| formula | system | method | remark | result |
|---|---|---|---|---|
| amorphous Si3N4 with NH2 and NH surface densities of 4.3 and 4.3 nm⁻² | etch step (*N)3Si(NH2) + HF(g) + H2O(g) → (*N)3SiF + H2O(g) + NH3(g) (HF replacing NH2, with H2O as the proton's relay), at the Si that starts bonded to N at 1.72, N at 1.75, N at 1.77 and N at 1.77 Å, whose 1.72 Å bond breaks, 1.16 nm² cell | r2SCAN+rVV10 | one patch of a glass that a learned potential made; one site of one small amorphous model; the saddle covers only a later part of the step; the surface is metastable, as it has a lower form | calculated thin-slab band gap including surface states at the transition state 3.66 eV |
| hydroxylated α-cristobalite SiO2(101) (single silanols, 4.9 OH/nm²) | reaction O-SiH(NMe2)2* + OH → O-Si(NMe2)2* + H2O (hydrogen abstraction by a radical; following O-H* + SiH(NMe2)3 → O-SiH(NMe2)2* + HNMe2; the grafted Si is bonded to one O of the surface), 1.63 nm² cell | HSE06-D3(BJ)//r2SCAN+rVV10 | - | calculated thin-slab band gap including surface states before the reaction 5.27 eV; vacuum-referenced highest occupied level of the unreacted slab -6.13 eV; pre-reaction slab LUMO (vs. vacuum) -0.86 eV; calculated thin-slab band gap including surface states after the reaction and removal of any gaseous product 2.80 eV; vacuum-referenced highest occupied level of the reacted slab once any volatile product has desorbed -4.89 eV; position of the reacted slab's lowest empty electronic state relative to E_vac after release of any product gas -2.09 eV |
| clean (110)-oriented GaP surface | reaction AsH3(g) → AsH2* + H* (dissociative adsorption; AsH2 goes to the Ga atom and H to the P atom) at two bonded surface atoms (bare Ga and bare P), 1.25 nm² cell | r2SCAN+rVV10 | its k-points omit Γ, so the gap may be too wide | calculated thin-slab band gap including surface states before the reaction 1.87 eV; calculated band gap of the thin slab at the transition state (surface states included) 1.93 eV; calculated thin-slab Eg including surface states in the adsorbed-product state 1.90 eV |
| Si(111), with one H on each top Si atom | reaction Si-H* + SiCl4 → Si-SiCl3* + HCl (ligand exchange on a hydrogen-ended surface), 1.15 nm² cell | HSE06-D3(BJ)//r2SCAN+rVV10 | its k-points omit Γ, so the gap may be too wide | calculated thin-slab band gap including surface states before the reaction 1.85 eV; vacuum-referenced highest occupied level of the unreacted slab -5.27 eV; pre-reaction slab LUMO (vs. vacuum) -3.42 eV; calculated band gap of the thin slab at the transition state (surface states included) 1.80 eV; calculated thin-slab band gap including surface states after the reaction and removal of any gaseous product 1.85 eV; vacuum-referenced highest occupied level of the reacted slab once any volatile product has desorbed -5.62 eV |
| Si0.5Ge0.5(100)-(2×1), with one F on each dimer atom | etch step (*Ge)(*GeF)(*Si)SiF + HF(g) → (*Ge)(*GeF)SiF2 + *SiH (HF breaking the Si-Si back bond), at the Si that starts bonded to F at 1.59, Si at 2.35, Ge at 2.39 and Ge at 2.47 Å, whose 2.35 Å bond breaks, 1.22 nm² cell | HSE06-D3(BJ)//r2SCAN+rVV10 | its k-points omit Γ, so the gap may be too wide; one random arrangement of the alloy | calculated band gap of the thin slab before the reaction step, including surface states 1.82 eV; vacuum-aligned HOMO level of the starting slab -7.38 eV; E_LUMO (slab, before reaction, vs. vacuum) -5.55 eV; calculated thin-slab band gap including surface states at the transition state 1.79 eV; calculated Eg of the thin slab with adsorbed products, surface states included 1.98 eV |
| Ge(100)(2×1) with two Cl atoms per dimer (one on each Ge) | etch step (*Ge)2(*GeCl)GeCl + HF(g) → (*Ge)2(*GeCl)GeF + HCl(g) (HF replacing Cl), 1.28 nm² cell | HSE06-D3(BJ)//r2SCAN+rVV10 | its k-points omit Γ, so the gap may be too wide | calculated band gap of the thin slab before the reaction step, including surface states 1.69 eV; vacuum-aligned HOMO level of the starting slab -6.68 eV; E_LUMO (slab, before reaction, vs. vacuum) -5.00 eV; calculated thin-slab band gap including surface states at the transition state 1.66 eV; calculated thin-slab band gap including surface states after the reaction step and removal of any gaseous product 1.69 eV; vacuum-referenced energy of the slab's highest occupied state after reaction and desorption of any volatile product -6.76 eV |
| bare amorphous InGaZnO4 | reaction NH3 → NH2* + H* (dissociative adsorption), 1.16 nm² cell | HSE06-D3(BJ)//r2SCAN+rVV10 | one patch of a glass that a learned potential made | calculated thin-slab band gap including surface states before the reaction 2.99 eV; vacuum-referenced highest occupied level of the unreacted slab -8.03 eV; pre-reaction slab LUMO (vs. vacuum) -5.04 eV; calculated band gap of the thin slab at the transition state (surface states included) 3.04 eV; calculated thin-slab Eg including surface states in the adsorbed-product state 3.05 eV |
| 4H-SiC(0001), with one OH on each top Si atom | etch step (*C)3Si(OH) + HBr(g) → (*C)2SiBr(OH) + *CH (HBr breaking the Si-C back bond), 0.98 nm² cell | HSE06-D3(BJ)//r2SCAN+rVV10 | on the hexagonally stacked one of this polytype's two terraces | calculated band gap of the thin slab before the reaction step, including surface states 3.38 eV; vacuum-aligned HOMO level of the starting slab -6.29 eV; E_LUMO (slab, before reaction, vs. vacuum) -2.91 eV; calculated Eg of the thin slab with adsorbed products, surface states included 3.29 eV |
| a-Si2N2O slab carrying 1.7 NH2, 3.4 OH and 3.4 NH per nm² of surface | etch step (*NH)2(*O)SiF + H2O(g) → (*NH)(*O)SiF(OH) + *NH2 (H2O breaking the Si-N back bond), at the Si that starts bonded to F at 1.59, O at 1.64, N at 1.69 and N at 1.71 Å, whose 1.71 Å bond breaks, 1.18 nm² cell | r2SCAN+rVV10 | its edge-sharing tetrahedra may be unusually reactive; one patch of a glass that a learned potential made; one site of one small amorphous model; the surface is metastable, as it has a lower form | calculated Eg of the thin slab with adsorbed products, surface states included 4.46 eV |
| H-covered 4H-SiC(000-1) | neutral O atom on C's site, 0.98 nm² cell | HSE06-D3(BJ)//r2SCAN+rVV10 | includes a rearrangement of the surface; its k-points omit Γ, so the gap may be too wide | calculated gap of the thin slab with its surface states (with O in the fifth atomic layer) 1.26 eV; highest occupied level of the slab (with O in the fifth atomic layer, relative to vacuum) -1.98 eV; lowest unoccupied level of the slab (with O in the fifth atomic layer, relative to vacuum) -0.72 eV |
| hydroxylated monoclinic ZrO2(-111), with 4.5 bridging OH per nm² | reaction O-H* + WF6 → O-WF5* + HF (first ligand exchange), 1.33 nm² cell | HSE06-D3(BJ)//r2SCAN+rVV10 | - | calculated thin-slab band gap including surface states before the reaction 5.54 eV; vacuum-referenced highest occupied level of the unreacted slab -7.23 eV; pre-reaction slab LUMO (vs. vacuum) -1.69 eV |
| bixbyite-structured In2O3 (111) surface without adsorbates | etch step CH3Cl(g) → CH3 (on 1 O) + Cl (on 2 In) (CH3Cl breaking its C-Cl bond), 1.78 nm² cell | HSE06-D3(BJ)//r2SCAN+rVV10 | - | calculated band gap of the thin slab before the reaction step, including surface states 2.35 eV; vacuum-aligned HOMO level of the starting slab -7.22 eV; E_LUMO (slab, before reaction, vs. vacuum) -4.87 eV; calculated thin-slab band gap including surface states at the transition state 2.39 eV; calculated Eg of the thin slab with adsorbed products, surface states included 2.29 eV |
| H-covered Si(001)-2×1, strained by −3.0% in its plane | neutral Pb atom on Si's site, 2.22 nm² cell | r2SCAN+rVV10 | its k-points omit Γ, so the gap may be too wide | calculated gap of the thin slab with its surface states (with Pb in the third atomic layer (between the dimer rows)) 1.11 eV; calculated gap of the thin slab with its surface states (with Pb in the third atomic layer (under a dimer row)) 1.11 eV |